DFT results

amorphous HfO2 surface with an OH density of 6.7 nm⁻², reaction O-H* + MoCl5 → O-MoCl4* + HCl at a full inhibitor layer of aniline (bound by aniline + OH* → C6H6N* + H2O; 4.2 per nm²), 1.19 nm² cell, gas at 10 Pa; transition-state theory on r2SCAN+rVV10 (remark: not checked against measurements; one patch of a glass that a learned potential made; the adsorbed precursor is ionized, so this holds only at about one per cell; with estimated vibrations); log10 of the prefactor of the reaction from the adsorbed state in s⁻¹ (400 °C) 10.7; log10 of the rate constant of the reaction from the adsorbed state in s⁻¹ (400 °C) -7.9